formula, case, method, remark, result
"near-interfacial V_O defect with one N atom added, a-Hf0.5Zr0.5O2 on a-SiO2", "in the amorphous Hf0.5Zr0.5O2, 1.2 Å away from interface 1", HISS, one site in one model; a nearby site is lower; a lower state of another sort isn't counted; a lower structure may be missing; the passivant doesn't stay bonded at the defect; includes a wider rearrangement of the stack; an unsure charge correction; not checked against measurements, detachment energy of nitrogen as a free atom when the Fermi level lies at the valence band edge of amorphous Hf0.5Zr0.5O2 10.44 eV
"vacant O site with nitrogen introduced, located close to where amorphous Al2O3 meets the (001) face of bixbyite In2O3", located in bixbyite-type In2O3 at a distance of 2.4 Å from interface 1, HISS, one site in one model; the passivant doesn't stay bonded at the defect; includes a wider rearrangement of the stack; an unsure charge correction; not checked against measurements, binding energy relative to an isolated N atom (positive when bound) with the Fermi level at the valence band maximum of bixbyite In2O3 8.00 eV